Computed values

Mo1 Nb12 W3 (space group I4/mmm), +1% biaxial (001) strain at constant perpendicular cell length / MACE-MPA-0 (machine-learned potential) / E_strain 5.263 meV/atom / ⟨σ∥⟩ (tension positive) 4.687 GPa
Hg3 S5 Se3 Zn5 (space group P3m1), (0001)-plane biaxial strain: -1% / DFT-PBEsol / E_strain 1.610 meV/atom / ⟨σ∥⟩ (tension positive) -1.082 GPa
In2 S1 Se1 (space group P6̄m2), +2% biaxial (0001) strain at constant perpendicular cell length / SevenNet-l3i5+D3(BJ) (machine-learned potential) / E_strain 6.956 meV/atom / ⟨σ∥⟩ (tension positive) 1.892 GPa
Hf2ZrTiN4 (space group C2/m), +2% uniaxial strain along [100], other dimensions held / MACE-MPA-0 (machine-learned potential) / E_strain 5.722 meV/atom / longitudinal stress in uniaxial tension (+) or compression (−) 7.937 GPa
RuCuAl4 (space group P4/mmm), +2.25% biaxial strain in the (001) plane / DFT-r2SCAN (remark: doubtful) / E_strain 8.274 meV/atom
GaAl3As2P2 (space group Pm), -4.5% uniaxial strain along [010], other dimensions held / GFN1-xTB (tight binding) / E_strain 18.36 meV/atom / longitudinal stress in uniaxial tension (+) or compression (−) -6.300 GPa
Cr1 Te2 (space group Pnnm), (001)-plane biaxial strain: +1% / MACE-MPA-0 (machine-learned potential) (remark: not the ground state) / E_strain 1.734 meV/atom / ⟨σ∥⟩ (tension positive) 1.070 GPa
Ge1 Pb4 S5 (space group I4), (001)-plane biaxial strain: -2.4% / PET-OMAD-S (machine-learned potential) / E_strain 13.71 meV/atom / ⟨σ∥⟩ (tension positive) -3.904 GPa
Al1 Co5 Cu1 (space group I4mm), (001)-plane biaxial strain: +1.6% / EAM (force field) (remark: doubtful: it relaxed to a cell whose proportions differ from the given one's by over 8%) / E_strain 1.651 meV/atom / ⟨σ∥⟩ (tension positive) 1.321 GPa
tetragonal perovskite SrSnO₃, (001)-plane biaxial strain: -3% / DFT-r2SCAN / E_strain 23.89 meV/atom / ⟨σ∥⟩ (tension positive) -9.678 GPa
O4 Si1 Sn1 (space group Cc), strained +3% in shear between [001] and [010] / DFT-PBEsol / E_strain 0.293 meV/atom / τ 0.205 GPa
Ba2 Hf1 Nb1 O6 (space group Fm3̄m), (111)-plane biaxial strain: +2% / DFT-r2SCAN (remark: doubtful) / E_strain 10.38 meV/atom
Ag2HgSiS3Te (space group Cm), -1% biaxial strain in the (010) plane / DFT-r2SCAN / E_strain 1.329 meV/atom / ⟨σ∥⟩ (tension positive) -0.846 GPa
Mo1 Rb4 S4 (space group P4̄3m), strained +3.6% in shear between [110] and [001] / SevenNet-l3i5 (machine-learned potential) / E_strain 0.491 meV/atom / τ 0.120 GPa
Ba3 Bi4 Sc2 (space group C2/m), (100)-plane biaxial strain: -1.5% / DFT-r2SCAN / E_strain 3.088 meV/atom / ⟨σ∥⟩ (tension positive) -0.772 GPa
L12 Fe₃Ge, (001)-plane biaxial strain: +1% / MACE-MPA-0 (machine-learned potential) / E_strain 0.965 meV/atom / ⟨σ∥⟩ (tension positive) 1.180 GPa
tetragonal scheelite BiVO4 (space group I41/a), +1.6% biaxial strain in the (001) plane, other dimensions held / SevenNet-l3i5 (machine-learned potential) / E_strain 5.962 meV/atom / ⟨σ∥⟩ (tension positive) 4.359 GPa
beta-Nb₂C, strained +2.25% in shear between [112̄0] and [11̄00] / PET-OMat-S (machine-learned potential) / E_strain 1.808 meV/atom / τ 1.953 GPa
Au1 Pd2 Pt1 (space group P4/mmm), (001)-plane biaxial strain: +1% / EAM (force field) / E_strain 1.540 meV/atom / ⟨σ∥⟩ (tension positive) 1.576 GPa
La1 Mo1 N3 (space group P2₁/m), (001)-plane biaxial strain: +2% / DFT-PBEsol / E_strain 7.854 meV/atom / ⟨σ∥⟩ (tension positive) 3.868 GPa
Ag1 C2 K1 N2 (space group R3̄m), -1% uniaxial strain parallel to [11̄00] / PET-OMAD-S (machine-learned potential) / E_strain 0.092 meV/atom / longitudinal stress in uniaxial tension (+) or compression (−) -0.123 GPa
La4Bi3Te (space group P2/c), -1% biaxial strain in the (100) plane / MACE-MPA-0 (machine-learned potential) / E_strain 1.602 meV/atom / ⟨σ∥⟩ (tension positive) -0.709 GPa
BeCd5Te6 (space group P3m1), -2.4% biaxial strain in the (11-20) plane / PET-MAD-S 1.6 (machine-learned potential) / E_strain 6.723 meV/atom / ⟨σ∥⟩ (tension positive) -1.374 GPa
Ag1 In1 Te2 (space group I4̄2d), (100)-plane biaxial strain: +1% / DFT-PBEsol / E_strain 0.840 meV/atom / ⟨σ∥⟩ (tension positive) 0.408 GPa